Within r2SCAN+U, BaFe₂O₅Y [Pmma] is found to have a shear elastic modulus of 62 GPa and a Young's modulus (Y) of 163 GPa.
Within r2SCAN+U, 2H-CsF₃Ni is found to have a shear elastic modulus of 11 GPa and a Young's modulus (Y) of 30 GPa.
Within r²SCAN, Fe3Pt [Fm-3m] is found to have a shear elastic modulus of 78 GPa and a Young's modulus (Y) of 207 GPa.
O₅Ti₂V [C2/c] was studied in r2SCAN+U, where its shear elastic modulus equals 86 GPa and its Young's modulus (Y) equals 223 GPa.
CrP₄ [C2/c] was studied in r²SCAN, where its shear elastic modulus equals 78 GPa and its Young's modulus (Y) equals 184 GPa.
Within r²SCAN, CaSbF5 [Pbcm] is found to have a shear elastic modulus of 25 GPa and a Young's modulus (Y) of 66 GPa.
Within r²SCAN, AlFeZr [Amm2] is found to have a shear elastic modulus of 79 GPa and a Young's modulus (Y) of 195 GPa.
Be₂GeP₄Sn [I-4] was studied in r²SCAN, where its shear elastic modulus equals 62 GPa and its Young's modulus (Y) equals 149 GPa.
Within r2SCAN+U, K3FeO3 [C2/m] is found to have a shear elastic modulus of 19 GPa and a Young's modulus (Y) of 49 GPa.
Within r2SCAN+rVV10, NaLiZnTe2 [P3m1] is found to have a shear elastic modulus of 17 GPa and a Young's modulus (Y) of 42 GPa.
LiO₁₀V₄ [P1] was studied in r2SCAN+U, where its shear elastic modulus equals 20 GPa and its Young's modulus (Y) equals 48 GPa.
F₇LiO₃V₃ [P1] was studied in r2SCAN+U, where its shear elastic modulus equals 41 GPa and its Young's modulus (Y) equals 94 GPa.